Simulation summary

a-SiO$_2$ surface, OH coverage 4.1 nm⁻², reaction O-H* + Si(nPr)Cl3 → O-Si(nPr)Cl2* + HCl (first ligand exchange), 1.45 nm² slab cell / r²SCAN+rVV10 (remark: one patch of a glass that a learned potential made) / transition-state Bader charge of the reacting Si atom: 2.93 e / transition-state Bader charge of the reacting Cl atom: -0.76 e